{"formula": "LaNi4Zn", "sg": "F-43m", "xc": "r²SCAN", "net magnetization [μ_B/atom]": 0.13}
{"formula": "YPd2Bi", "sg": "Fm-3m", "xc": "r²SCAN", "net magnetization [μ_B/atom]": 0.00}
{"formula": "NpPd2Si2", "sg": "No. 139", "xc": "r²SCAN", "cell volume per atom [Å^3/atom]": 17.4}
{"formula": "BiLaO3", "sg": "No. 129", "xc": "HSE06", "theoretical bandgap energy [eV]": 1.10}